Calculations on Pd on Ta's site in amorphous TaB2 (mean over sites) with r2SCAN (remark: a learned potential made the glass) yield a Bader charge of Pd of -0.26 e, a volume of the Bader basin of Pd of 14.9 Å^3, a magnetic moment of the palladium atom, m(Pd) of 0 Bohr magnetons and a distance between Pd and the closest atom of 2.13 Å. With r2SCAN on r2SCAN+rVV10 geometries, we obtain for a surface Pd atom (bonded to 9 Pd, and to Si of the adsorbate; 0.1 Å above the adsorbate-free surface's top heavy atom; one of 3 alike) beside reacted SiCl4 (split into Cl3Si (on Pd) and Cl (on Pd)) on adsorbate-free Pd(111) (coverage 0.95 per nm²) (remark: other products may be lower) a Q_Bader of Pd (ground state) of -0.13 e, a Bader charge of Pd with the core hole (hole charge included) of 0.10 e and a spread of the Pd 3d5/2 initial-state shifts across like atoms (highest minus lowest) of 0.11 eV.